According to r²SCAN and r²SCAN+rVV10, CuIn₃P₂Te₂ (P4̄m2) has a static k value of 13.9.
At the r2SCAN level, Ho3TaO7 (C2221) shows a Ho-projected ⟨ω_ph⟩ of 135 cm⁻¹, a Ta-projected ⟨ω_ph⟩ of 183 cm⁻¹ and an O-projected ⟨ω_ph⟩ of 432 cm⁻¹.
According to r²SCAN+SOC, ScPtP (Pnma) (remark: The undoped crystal's own electrons and holes change the coefficient by 10 μV/K or more up to 10²⁰ per cm³ at 300 K, up to 10²¹ at 600 K and up to 10²¹ at 900 K, and the second set's often at heavier doping and lower temperature too. Those values, of which some even have their sign reversed, hang on the overlap, and on giving electrons and holes the same relaxation time. r2SCAN can close a real gap. HSE06 gives these bands no gap) has a relaxation-time-normalized electrical conductivity of the undoped crystal parallel to the a axis at room temperature of 19 ×10¹⁸ per Ω m s, a relaxation-time-normalized electrical conductivity of the undoped crystal parallel to the a axis at 600 K of 21 ×10¹⁸ per Ω m s, a relaxation-time-normalized electrical conductivity of the undoped crystal parallel to the a axis at 900 K of 24 ×10¹⁸ per Ω m s, a ratio of b-axis electrical conductivity to relaxation time at room temperature without doping of 23 ×10¹⁸ per Ω m s, a ratio of b-axis electrical conductivity to relaxation time at 600 K without doping of 27 ×10¹⁸ per Ω m s and a ratio of b-axis electrical conductivity to relaxation time at 900 K without doping of 33 ×10¹⁸ per Ω m s.
At the r²SCAN+SOC level, free carriers (electrons) in terbium disulfide (P2₁/c) (remark: The undoped crystal's own electrons and holes change the coefficient by 10 μV/K or more up to 10¹⁸ per cm³ at 600 K and up to 10¹⁹ at 900 K, and the second set's often at heavier doping and lower temperature too. Those values hang on the gap, and on giving electrons and holes the same relaxation time. r2SCAN usually makes a gap too narrow. In the DFT code and without spin-orbit coupling, HSE06 gives these bands a gap of 1.06 eV) shows a thermoelectric power at 600 K and a carrier density of 1e+18 cm⁻³ of -440 μV K⁻¹, a thermoelectric power at 600 K and a carrier density of 1e+19 cm⁻³ of -265 μV K⁻¹ and a thermoelectric power at 600 K and a carrier density of 1e+20 cm⁻³ of -101 μV K⁻¹.
At the r²SCAN+rVV10 level, Ca2SnSe3 (P-3m1) (at 300 K) shows a third-order anharmonic force in classically sampled thermal configurations as a percent of the harmonic force of 20, a percent 4-phonon contribution to τ⁻¹ of heat-carrying phonons of 16 and an off-diagonal contribution to lattice thermal conductivity in percent of 13.
At the r2SCAN level, ZnSn(SO4)2 (R-3) (remark: has imaginary modes; without LO-TO splitting) shows a maximum zone-center phonon frequency (no LO-TO splitting) of 1134 cm⁻¹.
According to r2SCAN, Li3Al(BO3)2 (P-1) has a highest phonon frequency ω_max of 1490 cm⁻¹, a highest LO phonon frequency at Γ of 1490 cm⁻¹, an average phonon frequency of 552 cm⁻¹, a θ_D (from mean phonon frequency) of 1059 K, a widest phononic band gap of 111 cm⁻¹ and a ZPVE of 102.7 meV atom⁻¹.
According to r²SCAN+U, La₂MgNiO₆ (R3̄) has a formation enthalpy of -2.83 eV per atom.
At the r2SCAN level, NaSr₃SbO₆ (R3̄c) shows a vibrational Helmholtz free energy at 50 K of 55 meV atom⁻¹, a vibrational Helmholtz free energy at 100 K of 53 meV atom⁻¹, a vibrational Helmholtz free energy at 200 K of 42 meV atom⁻¹, a vibrational Helmholtz free energy at 298 K of 22 meV atom⁻¹, a vibrational Helmholtz free energy at 600 K of -77 meV atom⁻¹ and a vibrational Helmholtz free energy at 1000 K of -264 meV atom⁻¹.
According to r²SCAN+SOC, Ba4Bi2O (I4/mmm) (remark: The undoped crystal's own electrons and holes change the coefficient by 10 μV/K or more up to 10¹⁸ per cm³ at 600 K and up to 10¹⁹ at 900 K, and the second set's often at heavier doping and lower temperature too. Those values hang on the gap, and on giving electrons and holes the same relaxation time. r2SCAN usually makes a gap too narrow. HSE06 gives these bands a gap of 0.48 eV) has an intrinsic S at room temperature (DOS scattering model) of -114 μV K⁻¹, an intrinsic S at T = 600 K (DOS scattering model) of -85 μV K⁻¹ and an intrinsic S at T = 900 K (DOS scattering model) of -64 μV K⁻¹.
At the r²SCAN+U level, Ba2MnZrO6 (Fm-3m) (at 300 K) shows a phonon frequency below which 50% of the heat is carried for a grain size of 100 nm of 110 cm⁻¹ and a phonon frequency below which 90% of the heat is carried for a grain size of 100 nm of 335 cm⁻¹.
According to r2SCAN, calcium peroxide (C2/c) has an rms displacement u_rms of Ca along [100] at T = 298 K of 0.080 Å, a u_rms(Ca) along b at 298 K of 0.076 Å, a 298 K rms displacement ⟨u_c²⟩^(1/2) of calcium atoms of 0.078 Å, an rms displacement u_rms of O along [100] at T = 298 K of 0.082 Å, a u_rms(O) along b at 298 K of 0.087 Å and a 298 K rms displacement ⟨u_c²⟩^(1/2) of oxygen atoms of 0.088 Å.
According to r2SCAN, Al₄GeO₈ (C2/m) has a pressure shift rate of the highest-frequency vibrational mode of 4.6 cm-1/GPa, a Gruneisen parameter of the highest phonon mode of 0.93, a γ_min for phonon modes with ω ≥ 50 cm-1 of -0.79 and a bulk modulus (K) of 185 GPa.
At the r2SCAN level, LaPd₂Ga₂ (P4/nmm) shows a % change in a per 1% change in cell volume of 0.38 and a percentage change in lattice constant c for a volume change of 1% of 0.24.
At the r2SCAN level, CuTiO3 (P-1) (at 600 K) shows a median mean free path of heat-carrying phonons of 20 nm, a thermal-conductivity-weighted median phonon group velocity of 3.7 km/s and a κ-weighted median phonon relaxation time of 4.5 ps.
According to r2SCAN, BiScTeO₆ (P3̄1c) (300 K) has a third-order anharmonic force in classically sampled thermal configurations as a percent of the harmonic force of 14, a percent 4-phonon contribution to τ⁻¹ of heat-carrying phonons of 8 and an off-diagonal contribution to lattice thermal conductivity in percent of 11.